{"formula": "Ti2NbMoN4", "sg": "P-6m2", "xc": "r²SCAN", "volume [Å³/atom]": 10.1}
{"formula": "SiC", "sg": "Pnnm", "case": "under an applied pressure of 6 GPa", "measured": "SiC (cubic, F-43m) at ambient pressure: smallest direct gap 6.0 eV (300 K)", "xc": "LDA", "theoretical smallest direct gap [eV]": 1.717}
{"formula": "Pb3HgSe2Te2", "sg": "P3m1", "xc": "vdW-DF3-opt1", "volume [Å³/atom]": 39.1}
{"formula": "Rh3NiAl2", "sg": "P4/mmm", "xc": "MACE-MPA-0 (machine-learned potential)", "volume [Å³/atom]": 13.3}
{"formula": "CoPdNi4", "sg": "P3m1", "case": "+2.4% uniaxial strain along [11-20], other dimensions held", "xc": "r²SCAN", "magnetic moment [μB/atom]": 0.87}
{"formula": "Mn6SSe2Te3", "sg": "Pm", "xc": "HISS", "remark": "not the ground state", "theoretical band gap [eV]": 1.83}
{"formula": "In4Sb3P", "sg": "Cm", "case": "uniaxial ε_[001] = +2%, ε_⊥ = 0", "xc": "PBEsol", "remark": "without LO-TO splitting", "highest zone-center phonon [cm-1]": 273}
{"formula": "WNi3Zn2", "sg": "P4/mmm", "xc": "PBEsol", "resistivity at 300 K [μΩ cm]": 11.6}
{"formula": "YPd2AgGa2", "sg": "P-3m1", "xc": "WC", "theoretical band gap [eV]": 0.00}
{"formula": "Gd2MnCo2", "sg": "Immm", "xc": "PBEsol+SOC", "magnetic moment [μB/atom]": 2.21}
{"formula": "ZnInAlTe4", "sg": "I-4", "xc": "optB88-vdW", "bulk modulus [GPa]": 30}
{"formula": "ScAgSe2", "sg": "P-3m1", "case": "under an applied pressure of 3 GPa", "xc": "PBEsol", "theoretical smallest direct gap [eV]": 0.840}
{"formula": "CsK2Au3Br6", "sg": "C2/m", "xc": "PBEsol", "electron effective mass [m_e]": 0.57}
{"formula": "IrCuZnGa", "sg": "I-4m2", "xc": "optPBE-vdW", "formation energy [eV/atom]": -0.21}
{"formula": "CaCoCu2", "sg": "R3m", "xc": "PBEsol", "density of states within about 0.2 eV of the Fermi level [states/eV per atom]": 0.893, "mean Fermi velocity [10⁵ m/s]": 2.486, "spin polarisation near the Fermi level [%]": -55.22, "shear modulus (Hill average) [GPa]": 35.38, "Young's modulus (Hill average) [GPa]": 91.18, "elastic constant C11 [GPa]": 192.3}
{"formula": "CsLiCdTeSe", "sg": "C2221", "xc": "SOGGA", "static dielectric constant": 10.5}